{"formula": "pristine W(110)", "case": "reaction Mo(PhEt)2 → C16H19Mo* + H* (by C-H scission; Mo(PhEt)2 = bis(ethylbenzene)molybdenum), 1.13 nm² supercell, gas pressure 10 Pa", "xc": "transition-state theory on r2SCAN+rVV10", "remark": "this method missed its lab check on sticking probabilities; a lower, reacted state exists; a structure isn't fully relaxed; crowded by its periodic images", "log10 of the reaction probability at 250 °C": 0.0}
{"formula": "bare Ru(0001)", "case": "reaction SiH3(nBu) → SiH2(nBu)* + H* (SiH3(nBu) = butylsilane), 1.01 nm² cell, gas at 10 Pa", "xc": "transition-state theory on r2SCAN+rVV10", "remark": "this method missed its lab check on sticking probabilities; an upper limit; no saddle was found", "log10 of the reaction probability at 250 °C": 0.0}
{"formula": "amorphous HfO2 surface with an OH density of 6.7 nm⁻²", "case": "reaction O-H* + ZrCp(NMe2)3 → O-Zr(C5H5)(NMe2)2* + HNMe2 (ZrCp(NMe2)3 = (cyclopentadienyl)tris(dimethylamido)zirconium), 1.19 nm² supercell, gas pressure 10 Pa", "xc": "transition-state theory on ωB97M-V//r2SCAN+rVV10", "remark": "r2SCAN+rVV10 missed its lab check on sticking probabilities; an upper limit; no saddle was found; one patch of a glass that a learned potential made", "log10 of the reaction probability at 250 °C": 0.0}
{"formula": "clean TiN(100)", "case": "reaction [C4H10O3Si]H* + Ru(EtCp)2 → [C4H10O3Si]Ru(EtCp)* + EtCpH (Ru(EtCp)2 = bis(ethylcyclopentadienyl)ruthenium) at a full inhibitor layer of butyltrihydroxysilane (bound by Si(nBu)(OH)3 → SiC4H11O3* + ½ H2; 5.6 per nm²), 1.78 nm² supercell, gas pressure 10 Pa", "xc": "transition-state theory on optB88-vdW//r2SCAN+rVV10", "remark": "not checked against measurements; from a constrained structure, not a true saddle; with estimated vibrations", "log10 of the reaction probability at 250 °C": -82.9}
{"formula": "reaction of MoOCl3 with SiH4 to form MoO(SiH3)Cl2 and HCl in the gas phase", "xc": "transition-state theory with Eckart tunneling on ωB97M-V//ωB97X-D3(BJ)", "remark": "not checked against measurements", "log10 P_rxn (per collision, T = 100 °C, high-pressure limit)": -19.8, "log10 P_rxn (per collision, T = 200 °C, high-pressure limit)": -16.4, "log10 P_rxn (per collision, T = 300 °C, high-pressure limit)": -14.2, "log10 P_rxn (per collision, T = 400 °C, high-pressure limit)": -12.6}
{"formula": "gas-phase reaction MoOCl4 + SiH(OSiH3)3 → MoH(OSi(OSiH3)3)Cl4", "case": "second reactant: a molecular model of a hydride; surface modeled: silica", "xc": "transition-state theory with Eckart tunneling on ωB97M-V//ωB97X-D3(BJ)", "remark": "not checked against measurements", "log10 P_rxn (per collision, T = 100 °C, high-pressure limit)": -18.9, "log10 P_rxn (per collision, T = 200 °C, high-pressure limit)": -16.3, "log10 P_rxn (per collision, T = 300 °C, high-pressure limit)": -14.6, "log10 P_rxn (per collision, T = 400 °C, high-pressure limit)": -13.4}
{"formula": "the gas-phase silylation MoCl5 + SiHCl3 → Mo(SiCl3)Cl4 + HCl", "xc": "transition-state theory with Eckart tunneling on ωB97M-V//ωB97X-D3(BJ)", "remark": "not checked against measurements", "log10 P_rxn (per collision, T = 100 °C, high-pressure limit)": -21.3, "log10 P_rxn (per collision, T = 200 °C, high-pressure limit)": -18.1, "log10 P_rxn (per collision, T = 300 °C, high-pressure limit)": -16.0, "log10 P_rxn (per collision, T = 400 °C, high-pressure limit)": -14.5}
{"formula": "methylated amorphous SiO2 with 2.8 Si-CH3/nm² and 1.4 OH/nm² (model of SiOCH)", "case": "reaction O-H* + Hf(NEtMe)4 → O-Hf(NEtMe)3* + HNEtMe (Hf(NEtMe)4 = tetrakis(ethylmethylamido)hafnium), 1.45 nm² supercell, gas pressure 10 Pa", "xc": "transition-state theory on optB88-vdW//r2SCAN+rVV10", "remark": "r2SCAN+rVV10 missed its lab check on sticking probabilities; an upper limit; no saddle was found; one patch of a glass that a learned potential made; the slab may have a lower form", "log10 of the reaction probability at 250 °C": 0.0}